{"formula": "TaRuCoAl intermetallic", "sg": "Pmmm", "xc": "BEEF-vdW", "remark": "doubtful: it includes the strain energy of another functional's geometry", "formation enthalpy [eV atom⁻¹]": -0.5}
{"formula": "MnFePt3Ni3 intermetallic", "sg": "C2/m", "xc": "hybrid DFT (HSE06)", "formation enthalpy [eV atom⁻¹]": -0.5}
{"formula": "PtAuAg2 intermetallic", "sg": "R-3m", "xc": "AM05", "remark": "doubtful: it includes the strain energy of another functional's geometry", "formation enthalpy [eV atom⁻¹]": 0.0}
{"formula": "hafnium titanium tungsten carbide (Hf2TiWC4)", "sg": "C2/m", "xc": "DFT (r2SCAN)", "formation enthalpy [eV atom⁻¹]": -0.9}
{"formula": "ordered RuAsTe0.5Se0.5", "sg": "P-1", "xc": "r²SCAN+rVV10", "remark": "doubtful: it includes the strain energy of another functional's geometry", "formation enthalpy [eV atom⁻¹]": -0.5}
{"formula": "Y2CAt2", "sg": "P-3m1", "xc": "r²SCAN+D3(BJ)", "formation enthalpy [eV atom⁻¹]": -1.2}
{"formula": "B1 HgS", "xc": "DFT-PBEsol", "remark": "doubtful", "formation enthalpy [eV atom⁻¹]": -0.1, "lab value": "HgS (P3121): formation enthalpy -58.16 kJ/mol (298 K, red form)"}
{"formula": "Fe2Co5Zn", "sg": "I4/mmm", "xc": "optPBE-vdW", "remark": "doubtful: it includes the strain energy of another functional's geometry", "formation enthalpy [eV atom⁻¹]": 0.0}
{"formula": "TiP2O6F2", "sg": "P-3", "xc": "rev-vdW-DF2", "formation enthalpy [eV atom⁻¹]": -2.7}
{"formula": "zirconium hafnium nitride (ZrHf2N)", "sg": "P4/nmm", "xc": "PET-OMat-S (machine-learned potential)", "formation enthalpy [eV atom⁻¹]": -0.9}
{"formula": "AgIn2Bi intermetallic", "sg": "R3m", "xc": "DFT-PBEsol", "formation enthalpy [eV atom⁻¹]": 0.1}
{"formula": "molybdenum manganese gallium carbide (MoMnGaC)", "sg": "P-3m1", "xc": "DFT (LDA)", "remark": "doubtful: it includes the strain energy of another functional's geometry", "formation enthalpy [eV atom⁻¹]": -0.1}